Simulation summary

* TiNb2WC2 (space group Pm), neutral C vacancy (next to 2 Nb, 1 Ti and 3 W), 24-atom cell, from the pure elements: rev-vdW-DF2 (remark: doubtful: it includes the strain energy of another functional's geometry) defect formation energy 2.6 eV